According to one-shot HSE06 on r2SCAN+rVV10 orbitals and geometries, a free-standing (101) film of 8 cation layers cut from polar orthorhombic (Pca21) Hf0.5Zr0.5O2 (polar axis c, Hf and Zr in alternate planes, with 1 × (O²⁻ added on the positive face and O²⁻ taken off on the negative face) per 37 Å² cell) (remark: not checked against measurements; it may have no barrier to the lower form; only metastable) has an ionisation energy change ΔIE from the bare film (bulk band-edge reference, two-face average) of -0.34 eV. At the transition-state theory on r2SCAN+rVV10 level, the reaction Mo(CO)6 → Mo(CO)5* + CO* at a full inhibitor layer of butylphosphonic acid (bound by BuPO3H2 → PC4H10O3* + ½ H2; 5.4 per nm²), less one molecule per cell, on pristine W(110) (1.48 nm² cell, gas at 10 Pa) (remark: not checked against measurements; a higher saddle may lie on the way; from a constrained structure, not a true saddle; other bonds change too; the inhibitors move aside, over an unknown barrier; the reference layer relaxed to a lower form; with estimated vibrations) shows a log10 of the net rate per site in s⁻¹ at 150 °C, ignoring competing reactions of -23.6, a log10 of the net rate per site in s⁻¹ at 250 °C, ignoring competing reactions of -19.6 and a log10 of the net rate per site in s⁻¹ at 350 °C, ignoring competing reactions of -16.8. At the a collision-limit estimate on ωB97M-V//PBE0-D3(BJ) with Lindemann falloff level, the gas-phase reaction RhF6 → RhF5 + F (remark: not checked against measurements) shows a decadic logarithm of the maximum rate coefficient in s⁻¹ at 300 °C in 100 Pa of N2 of 1.2. At the ωB97X-D3(BJ) level, gaseous RuMeF (name: fluoro(methyl)ruthenium) shows a r(Ru-C) of 2.075 Å, a r(Ru-F) of 1.916 Å and a ∠C–Ru–F of 165 degrees.